Si2N2O [Cmc21], Ti on Si's site, charge 0, atom: N with 2 Si at 1.71 Å and 1 Ti at 1.87 Å, 1.9 Å from the defect
functional: HSE06 ΔSCF on r²SCAN geometries
remark: such values missed their lab check
N 1s binding energy shift with respect to the pristine bulk: -0.56 eV

dried amorphous SiO2, with strained, exposed Si and 1.4 free OH per nm², N atom (in C2H6N; bonded to 2 C, and to Si of the surface) of reacted ZrCp(NMe2)3 (split into C9H17N2Zr (on O) and C2H6N (on Si)), coverage 0.69 per nm²
functional: HSE06 ΔSCF on r²SCAN+rVV10 geometries
remark: not checked against measurements; one small patch, and a learned potential made the glass; the surface is metastable, as it has a lower form; other products may be lower
N 1s core-level shift (CLS) referenced to N with 2 C and one Zr as bonded neighbors in an isolated ZrCp(NMe2)3 molecule: 1.33 eV

GaN, F-on-N substitution, charge 0, atom: N with 4 Ga at 1.91 to 1.97 Å, 3.4 Å from the defect
functional: HSE06 ΔSCF on r²SCAN geometries
remark: such values missed their lab check
N 1s binding energy shift with respect to the pristine bulk: 0.25 eV

bare Ru(0001), N atom (bonded to 2 C and Si, and to Ru of the surface) of intact adsorbed SiMe3(NMe2), coverage 0.99 per nm²
functional: RPBE ΔSCF on r²SCAN+rVV10 geometries
remark: not checked against measurements
shift in nitrogen 1s binding energy, after adding the work function of the surface without adsorbate, from that of N bonded to 2 C and one Si in N,N-dimethyltrimethylsilylamine vapour: 0.53 eV

adsorbate-free Cu (111) facet, N atom (in C2H6N; bonded to 2 C, and to 2 Cu of the surface) of the adsorbed product of the step Ti(NMe2)4 → Ti(NMe2)3* + NMe2*, areal coverage of 1.14 per square nanometer
functional: r²SCAN ΔSCF on r²SCAN+rVV10 geometries
remark: not checked against measurements; the product may have lower forms
N 1s binding energy shift with respect to N bound to 2 C and one Ti in gas-phase TDMAT (work function of the adsorbate-free surface added): -0.25 eV
initial-state part of the N 1s shift (relative to N bonded to 2 C and Ti in gaseous Ti(NMe2)4, after adding the adsorbate-free surface's work function): 2.12 eV
final-state (screening) part of the N 1s shift (relative to N bonded to 2 C and Ti in gaseous Ti(NMe2)4, after adding the adsorbate-free surface's work function): -2.37 eV

O-covered Ir(111) (0.25 ML, fcc sites, 2×2), N atom (bonded to N) of intact adsorbed N2, areal coverage of 0.98 per square nanometer
functional: RPBE ΔSCF on r²SCAN+rVV10 geometries
remark: not checked against measurements
N 1s XPS BE shift (ref. N bonded to N in N$_{2}$ gas, adsorbate-free surface WF added): -5.37 eV

bare (100)-oriented silicon surface with asymmetric dimers in a primitive (2×2) pattern, N atom (bonded to 2 C and Sn, and to Si of the surface) of intact adsorbed Sn(NMe2)4, areal coverage of 0.85 per square nanometer
functional: HSE06 ΔSCF on r²SCAN+rVV10 geometries
remark: not checked against measurements; at best metastable, as a reacted form is lower
XPS chemical shift of N 1s relative to nitrogen bonded to 2 C and Sn in gaseous tetrakis(dimethylamino)tin: 1.33 eV

zinc-blende BN, complex formed by H in an interstitial position and an O-on-N substitution, charge 0, atom: N with 4 B at 1.53 to 1.59 Å, 1.9 Å from the defect
functional: HSE06 ΔSCF on r²SCAN geometries
remark: such values missed their lab check
N 1s binding energy shift with respect to the pristine bulk: -0.22 eV

a-HfO$_{2}$ between two TiN(001) contacts (5.2 extra O/nm²), N atom (bonded to 4 Ti at 1.98 to 2.07 Å; 2.2 Å from the defect's centre; in the electrode's outer plane) at a Ti vacancy (in the electrode's outer plane) in a stack
functional: r²SCAN ΔSCF
remark: atoms' shifts narrowly missed their lab check; one small model of the interface; the stack has a lower, rebuilt form; atoms move off their sites
change in the same atom's N 1s binding energy on introducing the defect: -0.49 eV

adsorbate-free Co (0001) facet, N atom (in C2H6N; bonded to 2 C, and to 2 Co of the surface) of the adsorbed product of the step SiMe3* → SiMe2* + Me* (earlier: SiMe3(NMe2) dissociates at its bond to NMe2), areal coverage of 1.19 per square nanometer
functional: RPBE ΔSCF on r²SCAN+rVV10 geometries
remark: not checked against measurements; the product may have lower forms
shift in nitrogen 1s binding energy, after adding the work function of the surface without adsorbate, from that of N bonded to 2 C and one Si in N,N-dimethyltrimethylsilylamine vapour: -0.89 eV

cubic Cu$_{2}$O [Pn$\bar{3}$m], complex formed by H in an interstitial position and a N-on-O substitution, charge 0, atom: N with 1 H at 1.05 Å and 4 Cu at 1.84 to 1.92 Å, part of the defect
functional: r²SCAN ΔSCF
remark: such values missed their lab check
N 1s core-level shift with respect to N_O in the -1 charge state: 2.10 eV
initial-state N 1s binding-energy shift with respect to the N_O defect with charge -1: 1.63 eV
final-state component of the N 1s CLS (vs. N_O with q = -1): 0.47 eV

adsorbate-free W (110) facet, N atom (in C6H18HfN3; bonded to 2 C and Hf) of the adsorbed product of the step Hf(NMe2)4 → Hf(NMe2)3* + NMe2*, areal coverage of 0.88 per square nanometer
functional: PBEsol ΔSCF on r²SCAN+rVV10 geometries
remark: not checked against measurements; the product may have lower forms; the hole is probably overscreened in this small cell; a charge-transfer final state, so the main line may lie higher
ΔBE(N 1s) vs. N bonded to 2 C and Hf in Hf(NMe2)4(g) after adding Φ of the adsorbate-free surface: 0.06 eV